First-principles data

## amorphous HfO$_{2}$ surface bearing 6.7 OH groups per nm², reaction O-H* + HfCl4 → O-HfCl3* + HCl at a full inhibitor layer of methanethiol (bound by MeSH + OH* → CH3S* + H2O; 3.3 per nm²), less one molecule per cell,, 1.19 nm² cell
HSE06-D3(BJ)//r2SCAN+rVV10 results
remark: not checked against measurements; one patch of a glass that a learned potential made
net reaction energy with reactants and products at infinite separation: -0.74 eV